Calculated properties

Li3Mg5PbSb3 (space group R3m) was studied in r2SCAN+rVV10, where its per-atom electron population of the occupied Pb(6s) states equals 1.7, its Pb 6s-band center vs. VBM (occupied states) equals -9.13 eV, its per-atom electron population of the occupied Pb(6p) states equals 4.7, its Pb 6p-band center vs. VBM (occupied states) equals -2.14 eV, its per-atom electron population of the occupied Sb(5s) states equals 1.7 and its Sb 5s-band center vs. VBM (occupied states) equals -9.70 eV.

Within r²SCAN, ordered Hf0.5Ti0.5PdCuIn (space group P-4m2) is found to have a C_abs/V of a small sphere in water (400–700 nm) of 15 μm²/μm³ and a C_abs/V of a small sphere in water (700–1350 nm) of 5.7 μm²/μm³.

RhZn4 (space group I4/m) was studied in r²SCAN, where its average QTAIM charge of Rh equals -0.78 e and its average QTAIM charge of Zn equals 0.19 e.

ordered Ba1.5Ca0.5LaCu3O7 (space group Cmm2) was studied in r²SCAN, where its formation energy per atom equals -2.0 eV per atom.